{"compound": "monoclinic ordered GeS1.5Se0.5", "space_group": "Pm, no. 6", "system": "+2% biaxial strain parallel to (100), zero out-of-plane strain", "method": "HSE06", "computed smallest direct gap [eV]": 1.140}